| formula | space group | case | theory | cleaving energy [J/m2] |
|---|---|---|---|---|
| ThOI2 | R3m | atomically thin sheet, layer number N = 1 | rVV10 | 0.33 |
| Zr3SSe5 | P31m | atomically thin sheet, 2-layer slab | HSE06+D3 | 0.25 |
| Hf3SnS8 | P2/m | sheet, 2 layers | PET-OMat-S+D3(BJ) (machine-learned potential) | 0.39 |
| ordered MoSe0.5Te1.5 | P2/m | atomically thin sheet, 2-layer slab | rVV10 | 0.47 |
| NbSeTe | R3m | atomically thin sheet, layer number N = 1 | rVV10 | 0.50 |
| BiSb5Se6Te3 | Cm | atomically thin sheet, layer number N = 1 | MACE-MPA-0+D3(BJ) (machine-learned potential) | 0.41 |
| TeAsI | P21/m | atomically thin sheet, 3-layer slab | HSE06+D3 | 0.19 |
| ZrSn4S10 | C2/m | atomically thin sheet, 2-layer slab | r²SCAN+D3(BJ) | 0.32 |
| WMoS2Se2 | Pmc21 | atomically thin sheet, 2-layer slab | r²SCAN+rVV10 | 0.37 |
| ordered MoS1.5Se0.5 | Pmc21 | atomically thin sheet, 2-layer slab | PET-OMat-S+D3(BJ) (machine-learned potential) | 0.54 |
| TaMn2S6 | C2/m | atomically thin sheet, layer number N = 1 | r²SCAN+rVV10 | 0.33 |
| GaAlSe3 | Cmc21 | atomically thin sheet, 2-layer slab | r²SCAN+D3(BJ) | 0.31 |
| In2SeS | P63mc | sheet, 4 layers | r²SCAN+D3(BJ)-ATM+SOC | 0.23 |
| HfNb2Se6 | C2/m | sheet, 1 layer | rVV10 | 0.47 |
| YFBr2 | Immm | atomically thin sheet, layer number N = 1 | MACE-MPA-0+D3(BJ) (machine-learned potential) | 0.24 |
| InGa3Se4 | P2/m | sheet, 2 layers | rVV10 | 0.32 |